Simulation summary

According to HSE, a NbO₅Ta(010) slab [Cc, No. 9] (top layer 2 O, then O, from the bulk band edges) has an ionization potential (IP) of 8.38 eV.
According to r²SCAN+rVV10, an AlIn₃Sb₄(101) slab [I4̄2m, No. 121] (top layer In, then Sb, from the bulk band edges) has an ionization potential (IP) of 4.82 eV.
At the HSE level, an InO₄W(111) slab [Cmmm, No. 65] (top layer O, then O and InW, from the bulk band edges) shows an ionization potential (IP) of 5.44 eV.
At the HSE level, the (11-1) surface of Ba3MoO6 [C2/m] (ending in O over Ba, from the bulk band edges) shows an ionization potential (IP) of 4.64 eV.
According to r²SCAN+rVV10, a GaIn₃Sb₄(110) slab [I4̄2m, No. 121] (top layer Sb, then 2 In, from the bulk band edges) has an ionization potential (IP) of 4.66 eV.
At the r²SCAN+U level, a beta-BiFeO₃(100) slab [Pnma, No. 62] (top layer 2 O, then Bi, from the bulk band edges) shows an ionization potential (IP) of 5.96 eV.
At the r²SCAN level, a GaO₃Rh(0001) slab [R3̄, No. 148] (top layer Ga, then 3 O, from the bulk band edges) shows an ionization potential (IP) of 5.69 eV.
At the HSE level, a C₁₂H₁₂Cl₄Cu₂N₆(110) slab [C2/c, No. 15] (top layer H, then H (out of CH₂), N, H, CH (out of CH₂), C and 2 C, from the bulk band edges) shows an ionization potential (IP) of 6.12 eV.
According to r²SCAN+rVV10, a Rb₂S₅(011) slab [P2₁2₁2₁, No. 19] (top layer Rb (out of Rb₂S₂), then a half-occupied layer of S, RbS₂ (out of Rb₂S₂) and S, from the bulk band edges) has an ionization potential (IP) of 3.65 eV.
According to r²SCAN, the (100) surface of Ag2CO3 [P21/m] (ending in 2 O over 2 Ag, from the bulk band edges) has an ionization potential (IP) of 5.42 eV.
According to r²SCAN+rVV10, a CFNSSn(010) slab [Pnma, No. 62] (top layer a half-occupied layer of CFNSSn, then CFNSSn, from the bulk band edges) has an ionization potential (IP) of 5.68 eV.
At the HSE level, the (011) surface of AgC2N3 [Pnma] (ending in CN2 over AgC, from the bulk band edges) shows an ionization potential (IP) of 6.89 eV.
According to HSE, the (101) surface of tetragonal Ruddlesden-Popper Sr3Hf2O7 [I4/mmm] (ending in half a plane of Sr over O, Sr and O, from the bulk band edges) has an ionization potential (IP) of 4.99 eV.
At the r²SCAN level, the (100) surface of PbP7 [P21/c] (ending in P over P and Pb, from the bulk band edges) shows an ionization potential (IP) of 5.42 eV.
At the r²SCAN level, a GeO₈Y₄(100) slab [Pnma, No. 62] (top layer 2 O, then Y and Ge, from the bulk band edges) shows an ionization potential (IP) of 5.96 eV.
According to HSE, a Bi₂ClGdO₄(114) slab [P4/mmm, No. 123] (top layer BiO₂, then GdCl, from the bulk band edges) has an ionization potential (IP) of 6.13 eV.